Calculated properties

PBE0-D3(BJ)//ωB97X-D3(BJ) gives GaF₃ + SiCl(CH₃)₃ → GaClF₂ + SiF(CH₃)₃ (gas-phase ligand exchange) (remark: not checked against measurements) a 298 K activation enthalpy for the singlet channel measured from the separated-reactant asymptote of -29.8 kJ/mol.
ωB97M-V//ωB97X-D3(BJ) predicts that SiH₃F + BH₃ → SiH₄ + BH₂F (gas-phase ligand exchange) (remark: not checked against measurements) has a 298 K activation enthalpy for the singlet channel measured from the separated-reactant asymptote of 45.2 kJ/mol.
PBE0-D3(BJ)//ωB97X-D3(BJ) predicts that Al(CH₃CH(CH₃)O)(CH₃)₂ + PH₃ → Al(CH₃CH(CH₃)O)(CH₃)(PH₂) + CH₄ (gas phase) (remark: the same calculation in ωB97M-V missed its lab check on activation energies) has a 298 K activation enthalpy for the singlet channel measured from the separated-reactant asymptote of 77.9 kJ/mol.
PBE0-D3(BJ)//ωB97X-D3(BJ) predicts that the gas-phase ligand exchange MoO2(acac)2 + Al(CH3)2Cl → MoO2(acac)Cl + Al(acac)(CH3)2 (acac: acetylacetonate) (remark: not checked against measurements) has a 298 K activation enthalpy for the singlet channel measured from the separated-reactant asymptote of -69.2 kJ/mol.
PW6B95-D3(BJ)//ωB97X-D3(BJ) predicts that the CpRh(C4H6) + CH₃SH gas-phase protolysis to Rh(CH₂CHCHCH₂)(CH₃S) + CpH (remark: the same calculation in ωB97M-V missed its lab check on activation energies; the saddle lies below the separated products; part of the path wasn't followed, so the barrier may be higher) has a 298 K activation enthalpy for the singlet channel measured from the separated-reactant asymptote of 92.6 kJ/mol.
r²SCAN-D4//ωB97X-D3(BJ) predicts that the abstraction Si(CH₃)₄(g) + CF₃(g) → Si(CH₂)(CH₃)₃(g) + CHF₃(g) (remark: the same calculation in ωB97M-V missed its lab check on activation energies) has a ΔH‡(298 K) relative to separated reactants on the doublet surface of 19.3 kJ/mol.
ωB97M-V//ωB97X-D3(BJ) gives the gas-phase protolysis IrF6 + CH3CH2OH → Ir(CH3CH2O)F5 + HF (remark: this method missed its lab check on activation energies; strong spin-orbit coupling is left out) a Δ‡H at 298 K (quartet path, vs. separated reactants) of 66.2 kJ/mol.
PW6B95-D3(BJ)//ωB97X-D3(BJ) gives the gas-phase reaction Mo((CH3)3CN)2(N(CH3)2)2 + SiH3OH → Mo((CH3)3CNH)((CH3)3CN)(N(CH3)2)2(OSiH3) (second reactant: a molecular model of a lone silanol, in its smallest model; surface modeled: silica) (remark: not checked against measurements) a 298 K activation enthalpy for the singlet channel measured from the separated-reactant asymptote of 14.0 kJ/mol.
CCSD(T)//ωB97X-D3(BJ) predicts that the gas-phase addition pathway from WOF₄ + BCl₃ to W(BCl₂O)ClF₄ (remark: not checked against measurements; its basis overbinds saddles with such heavy atoms, so the barrier is probably too low) has a 298 K activation enthalpy for the singlet channel measured from the separated-reactant asymptote of 53.3 kJ/mol.
r²SCAN-D4//ωB97X-D3(BJ) predicts that the reaction of RuOF₄ with HI to form RuOF₃I and HF in the gas phase (remark: the same calculation in ωB97M-V missed its lab check on activation energies; part of the path wasn't followed, so the barrier may be higher) has a 298 K activation enthalpy for the singlet channel measured from the separated-reactant asymptote of 25.6 kJ/mol.
r²SCAN-D4//ωB97X-D3(BJ) gives the gas-phase reaction Hf(CH3O)(MeCp)2(CH3) + Si(NH2)4 → Hf(CH3O)(MeCp)(CH3)(NH2) + Si(NH2)3(cyclo[C(CH3)CHCHCHCH]) (second reactant: a molecular model of an amino group; surface modeled: silicon nitride) (remark: not checked against measurements; the saddle lies below the separated products; another of the model's groups binds in the highest saddle, which may lie too low) a 298 K activation enthalpy for the singlet channel measured from the separated-reactant asymptote of 115.4 kJ/mol.
ωB97M-V//ωB97X-D3(BJ) gives the gas-phase abstraction Cu(acac)2 + NH2 → Cu(CH3C(O)CHC(CH2)O)(acac) + NH3 (acac: acetylacetonate) (remark: this method missed its lab check on activation energies) an activation enthalpy at 298 K relative to the separated reactants on the triplet surface of 27.6 kJ/mol.